Within revPBE, B1 zinc selenide (remark: doubtful: it includes the strain energy of another functional's geometry) is found to have an energy difference ΔE with respect to the wurtzite phase of 316.9 meV per atom.